Calculated properties

Q: What does r2SCAN+D4 give for a neutral Cu interstitial defect in monoclinic K2AcLaS4 in #10 (supercell size: 32 atoms, reference: pure elements)?
A: The ΔEf is 2.5 eV.

Q: What does r2SCAN meta-GGA give for tetragonal Ti3MoCo2(101) surface in #123 (film thickness 11.4 Å)?
A: The mean density of states in a window of roughly ±0.2 eV centred on EF is 0.982 states/eV per atom.

Task: estimate the DFT (PBEsol) result for the (110) surface of Pt3Cu2 in P4/m (17.2 Å film).
Answer: mean density of states in a window of roughly ±0.2 eV centred on EF 0.968 states/eV per atom

Task: estimate the r2SCAN meta-GGA result for Cd incorporated on the Ga sublattice in monoclinic BaSbGaS4 in #11 (1 of 4 replaced) (remark: doubtful: it includes the strain energy of another functional's geometry).
Answer: ΔE_sub 2.2 eV

Q: What does SevenNet-0+D3(BJ) (machine-learned potential) give for Ba2AlGa3O8 in P3 (remark: doubtful: the cell and its end members may not have kept one structure)?
A: The mixing energy relative to BaAl2O4 and BaGa2O4 in the P6322 structure is 1.476 meV/atom.

Task: estimate the PET-OMat-S (machine-learned potential) result for tetragonal AgIn2SbTe2 in #119.
Answer: shear modulus (VRH average) 14.08 GPa, E_VRH 37.43 GPa, Poisson's ratio from the Hill-averaged bulk and shear moduli 0.329, longitudinal wave velocity of the polycrystalline aggregate 3.153 km s⁻¹, S-wave velocity of the polycrystalline material 1.592 km s⁻¹ and Debye temperature (elastic) 161.6 K

Q: What does HSE06 hybrid DFT give for Br substituting for Te in Cd4S3Te in Cm (1 in 4)?
A: The ΔE_sub is 0.4 eV.

Task: estimate the DFT-LDA result for a neutral missing Te atom (site 3 of 3) in monoclinic ordered GeS0.375Te0.625 in #8 (supercell size: 32 atoms, reference: pure elements) (remark: doubtful: it includes the strain energy of another functional's geometry).
Answer: ΔEf 2.1 eV

Q: What does r2SCAN+D3(BJ) give for monoclinic ZrH2S2 in #12 (remark: doubtful)?
A: The lattice constant a is 6.358 angstrom and the unit-cell parameter c is 8.297 angstrom.

Q: What does DFT (PBEsol) give for the (010) surface of Ce2Ni2Sn in Immm (5.8 Å film)?
A: The mean nearest-neighbour (NN) spacing is 2.533 angstrom, the film thickness t from the outermost nuclear positions is 4.406 angstrom and the minimum interatomic distance is 2.319 angstrom.

Task: estimate the r2SCAN+SOC result for the (100) surface of NbIr in Pmma (6.8 Å film) (remark: doubtful: it includes the strain energy of another functional's geometry).
Answer: E_surf 2.5 J/m2

Task: estimate the r2SCAN+D3(BJ) result for monoclinic Al6P5Sb in #5.
Answer: formation enthalpy -0.6 eV per atom

Task: estimate the r2SCAN meta-GGA result for the (11-20) surface of La2YSc in R3m (7.0 Å film).
Answer: mean density of states in a window of roughly ±0.2 eV centred on EF 1.554 states/eV per atom

Task: estimate the HSE06 hybrid DFT result for the (100) surface of RhCu3 in I4/mmm (3.7 Å film).
Answer: mean density of states in a window of roughly ±0.2 eV centred on EF 0.304 states/eV per atom

Task: estimate the r2SCAN meta-GGA result for a neutral Al vacancy (4-fold site) in MgInAlO4 in Cm (28-atom cell).
Answer: net magnetic moment of the simulation cell (spin only) 3 Bohr magnetons and highest spin moment of any atom 0.674 Bohr magnetons

Q: What does DFT (PBEsol) give for RuNi5 in Pmmn?
A: The average volume per atom is 11 Å^3/atom.